First-principles data

With DFT (PBEsol), we obtain for NiZr2 (space group No. 140) (P = 1.5 GPa) a density of states within about 0.2 eV of the Fermi energy of 1.012 states/eV per atom, a direction-averaged Drude plasma frequency of 3.526 eV, an intraband plasma frequency ω_p (E ∥ ab) of 3.633 eV, a ħω_p,c of 3.303 eV, a direction-averaged ρλ of 11.44 10⁻¹⁶ Ω m² and a bulk resistivity × MFP, basal plane of 10.93 10⁻¹⁶ Ω m².

With r2SCAN+rVV10, we obtain for ZrPd2Si2 (space group No. 139) a density of states within about 0.2 eV of the Fermi energy of 0.488 states/eV per atom.

With DFT (PBE), we obtain for WNbMo2 (space group P2/m) (on the lattice of TaNbMo2) a density of states within about 0.2 eV of the Fermi energy of 0.473 states/eV per atom and an average v_F of 7.037 10⁵ m/s.

Calculations on rock-salt YS ((001)-plane biaxial strain: -1.6%) with LDA (VWN) yield a density of states within about 0.2 eV of the Fermi energy of 0.420 states/eV per atom and an average v_F of 9.208 10⁵ m/s.